transition-state theory on RPBE//r2SCAN+rVV10 run on Si(110) with a monolayer of H (one on each outermost Si atom), etch step H2O2(g) → H2O (near the surface, with no covalent bond to it) + O (on the site's own Si and its neighbour Si), with the surface's Si-Si (the named bond) parted (the first reaction of H2O2 near the Si-Si chain bond of (*Si)(*SiH)SiF2; once the site has reacted with 1 HF), 1.25 nm² supercell (remark: r2SCAN+rVV10 missed its lab check on barriers; another bond may react more easily) finished: log₁₀ of the barrier-crossing rate (s⁻¹ per free site) from the gas phase at 25 °C and 1 Torr = -6.3, log₁₀ of the barrier-crossing rate (s⁻¹ per free site) from the gas phase at 250 °C and 1 Torr = -2.9, log₁₀ of the barrier-crossing rate (s⁻¹ per free site) from the gas phase at 600 °C and 1 Torr = -0.9
transition-state theory on HSE06-D3(BJ)//r2SCAN+rVV10 with a ωB97M-V cluster correction run on amorphous SiO₂ with a surface OH density of 4.1 nm⁻², etch step (*O)2SiF2 + MeOH(g) → (*O)SiF2(OCH3) + *OH (MeOH breaking the Si-O back bond; once the site has reacted with 1 HF), central Si with r(Si–F) = 1.57, 1.58 Å and r(Si–O) = 1.59, 1.61 Å before reaction, scissile bond 1.61 Å, A_cell = 1.45 nm² (remark: r2SCAN+rVV10 missed its lab check on barriers; a higher saddle may lie on the way; one patch of a glass that a learned potential made; one site of one small amorphous model; the surface is metastable, as it has a lower form) finished: log₁₀ of the barrier-crossing rate (s⁻¹ per free site) from the gas phase at 250 °C and 1 Torr = -6.0, log₁₀ of the barrier-crossing rate (s⁻¹ per free site) from the gas phase at 600 °C and 1 Torr = -2.9, log10 of the rate constant in s⁻¹ for reaction from the adsorbed state at 25 °C = -13.9, log10 of the rate constant in s⁻¹ for reaction from the adsorbed state at 250 °C = -2.9, log10 of the rate constant in s⁻¹ for reaction from the adsorbed state at 600 °C = 3.0